- orthorhombic ZrRuGa (Imma, No. 74): PET-OMat-S (machine-learned potential) average volume per atom 16.8 A^3/atom
- hexagonal Ba2CuZnAl2 (P-6m2, No. 187): LDA+SOC electronic DOS in a window of about ±0.2 eV centered on the Fermi energy 0.977 states/eV per atom
- hexagonal Ti2VAlC2 (P6_3mc, No. 186): r2SCAN+SOC E_form -0.85 eV atom⁻¹
- tetragonal Pt4NbV3 (I4/mmm, No. 139), using the Co4NbV3 cell parameters: r2SCAN meta-GGA (remark: without LO-TO splitting) maximum zone-center phonon frequency (no LO-TO splitting) 378 cm^-1
- hexagonal ScPt2Ga (P6_3/mmc, No. 194): HSEsol (remark: without LO-TO splitting) maximum zone-center phonon frequency (no LO-TO splitting) 226 cm^-1
- monoclinic Ca3HfZr2Sb6 (Cm, No. 8): DFT (PBEsol) electronic DOS in a window of about ±0.4 eV centered on the Fermi energy 0.340 states/eV per atom, G_VRH 25.22 GPa, VRH Young's modulus 66.23 GPa, largest normal-mode wavenumber at the simulation cell's Brillouin-zone center 197.7 cm^-1, CaZrSb2–CaHfSb2 mixing energy (R3m endmembers as reference) 0.020 meV/atom, Poisson's ratio (Voigt–Reuss–Hill average) 0.313
- hexagonal BaCu2Al (P6_3/mmc, No. 194): WC electronic DOS in a window of about ±0.2 eV centered on the Fermi energy 0.557 states/eV per atom
- monoclinic SnTiO3 (P2_1/m, No. 11), -2.4% biaxial strain parallel to (010): r2SCAN+rVV10 lattice constant a 6.003 angstrom, b-axis lattice constant 3.701 angstrom, unit-cell edge length c 6.539 angstrom, volumetric mass density 5.266 g/cm³, average nearest-neighbor distance ⟨dNN⟩ 1.886 angstrom, d_min(Sn–first shell) 2.097 angstrom